Calculated properties

* monoclinic ordered In0.2Al0.8Sb (Cm): SCAN mh* (harmonic average over directions) 0.167 m_0
* tetragonal Co3Cu3Fe2 (P4mm), (001) plane strained biaxially by +1.2%: EAM (force field) ΔE vs. the undeformed cell 0.840 meV/atom, average in-plane stress (tensile positive) 0.858 GPa
* cubic B4P3Sb (P-43m), (110) plane strained biaxially by +1%: HSE06@PBE calculated VBM–CBM gap 1.49 eV
* PdSe (P42/mmc): LDA near-Fermi-level density of states (DOS, window half-width ≈ 0.2 eV) 0.318 states/eV per atom, avg. Fermi velocity vF 2.609 10⁵ m/s